Simulation summary

LDA gives the InGaN₂(010) surface [Cm] (15.1 Å film) (remark: doubtful: it includes the strain energy of another functional's geometry) a surface energy γ of 1.73 J m-2.

RPBE+D3 predicts that the L12 LiAu₃(111) surface (6.9 Å film) (remark: doubtful: it includes the strain energy of another functional's geometry) has a surface energy γ of 1.46 J m-2.

r2SCAN+D3(BJ) predicts that a freestanding sheet of SnGeS₂Se₂ [C2/m] (2 layers) has a cleavage energy of 0.29 J m-2.

PBEsol predicts that BaPbZr₂O₆ [Amm2] has a cell parameter a of 8.317 Å, a unit-cell parameter b of 5.881 Å and a unit cell dimension c of 5.952 Å.

r2SCAN+rVV10 gives a Sn atom occupying a Ga lattice site (next to 3 Ge and 1 Se) in Ga₂GeSe [R3m] (1 in 32) an electronic density of states near the Fermi level (within about 0.4 eV) of 0.136 states/eV per atom.

optB88-vdW predicts that the (110) surface of PdSe2 [Pa-3] (9.0 Å film) has an electronic density of states near the Fermi level (within about 0.2 eV) of 0.556 states/eV per atom.

PET-OMAD-S (machine-learned potential) gives In₄GaAsPSb₃ [Cm] a bulk modulus of 49 GPa.

SevenNet-l3i5 (machine-learned potential) predicts that Ba₂SnPbTi₄O₁₂ [Amm2] has a bulk modulus of 64 GPa.

r2SCAN gives Ta₂NbC₂Si [I4mm] an electronic density of states near the Fermi level (within about 0.4 eV) of 0.284 states/eV per atom.

optB88-vdW gives a C atom occupying a N lattice site (next to 4 Ga) in Ga₂AlN₃ [P3m1] (under +4.5% of biaxial strain in the (0001) plane ({111} on the underlying cubic axes), 1 in 12) (remark: doubtful: it includes the strain energy of another functional's geometry) a substitutional energy of 3.68 eV.

PBEsol gives SnCSi₆ [R3m] a cell parameter a of 7.471 Å and a unit cell dimension c of 9.263 Å.

r2SCAN predicts that Nb₆SnPb [Pm3̄] (remark: doubtful) has an electronic density of states near the Fermi level (within about 0.4 eV) of 0.993 states/eV per atom.

MACE-MPA-0+D3(BJ) (machine-learned potential) gives Pb₄Zr₂TiSnO₁₂ [I4mm] (remark: doubtful: the cell and its end members may not have kept one structure) an alloy formation enthalpy from the P4mm parent compounds Pb₂ZrTiO₆ and Pb₂ZrSnO₆ of 2.693 meV per atom.

MACE-MPA-0+D3(BJ) (machine-learned potential) predicts that a neutral Mo vacancy (next to 3 S and 3 Te) in Mo2S2SeTe [P3m1] (24-atom cell, from the pure elements) has an E_f of 3.01 eV.

PET-OMAD-S (machine-learned potential) predicts that Sn₅GeN₈ [Pm] (remark: doubtful: the cell and its end members may not have kept one structure) has an alloy formation enthalpy from the P63/m parent compounds Sn₃N₄ and Ge₃N₄ of 26.36 meV per atom.

PET-MAD-S 1.6 (machine-learned potential) predicts that Cd₂HgSeTe₂ [P3m1] has a volume per atom of 33.2 A^3/atom.

PET-MAD-S 1.6 (machine-learned potential) predicts that MgCdZn₃Se₅ [R3m] has a formation enthalpy of -0.95 eV atom⁻¹.

r2SCAN gives EuGe2-type CaSi₂ [P3̄m1] an electronic density of states near the Fermi level (within about 0.4 eV) of 0.168 states/eV per atom.

PBE gives In₂Al₂GaAs₄Sb [Cm] a formation enthalpy of -0.31 eV atom⁻¹.

MACE-MPA-0 (machine-learned potential) gives a neutral O monovacancy (site 2 of 4) in Hf₄Ti₂SiGeO₁₆ [P4̄m2] (24-atom cell, from the pure elements) an E_f of 6.17 eV.

PBEsol gives a neutral C monovacancy (next to 2 C and 2 N) in BC₂N [P222₁] (under -0.8% of biaxial strain in the (010) plane, 64-atom cell) a calculated largest spacing between adjacent energy levels near the Fermi level of 1.400 eV and a calculated E_gap (HOMO-LUMO) of 0.000 eV. Experiment gives undoped BC2N (phase not stated) a band gap of 2.0 eV.

MACE-MPA-0 (machine-learned potential) gives a neutral N monovacancy (site 2 of 2) in delta-MoN [P6₃mc] (32-atom cell, Mo-rich) an E_f of 0.54 eV.

HSE06@PBE predicts that the (010) surface of InGaAlAs3 [Imm2] (6.2 Å film) has an ionization potential of 5.38 eV.

r2SCAN0+D4 gives Ag₄SO [P4̄3m] a calculated band gap of 2.89 eV.

PBEsol predicts that ZnSiO₃ [Cm] has a cell parameter a of 11.96 Å, a unit-cell parameter b of 2.805 Å, a unit cell dimension c of 6.197 Å, a mass density of 4.731 g cm⁻³, an avg. NN distance rNN of 1.739 Å and a lattice angle β of the conventional cell of 107.3 °. In the lab, ZnSiO3 (amorphous) shows a density of 3.86 g/cm³ (glass).

SevenNet-l3i5 (machine-learned potential) predicts that Al₄Ga₈C₃ [C2] has a volume per atom of 19.4 A^3/atom.

PBE+D3(BJ) gives a freestanding sheet of Sb₂Se₂Te [R3̄m] (3 layers) an ionization potential of 5.02 eV.

PBEsol gives Pb₂ZrTiO₆ [Fm3̄m] a bulk modulus of 180 GPa. Experimentally, PbZr0.5Ti0.5O3 (alloy) has a bulk modulus of 76 GPa (ceramic, sample possibly porous).

HSE06@PBE gives a freestanding sheet of Hf₃ZrS₈ [P2/m] (1 layer) a calculated lowest direct bandgap of 2.121 eV.

LDA gives Nb₂AsP [Imm2] a formation enthalpy of -0.95 eV atom⁻¹.

HSE06@PBE gives MgCd₃O₄ [Amm2] a calculated largest spacing between adjacent energy levels near the Fermi level of 1.628 eV and a calculated E_gap (HOMO-LUMO) of 1.628 eV.

PBEsol gives PdNiSi2 [P21] a volume per atom of 12.6 A^3/atom.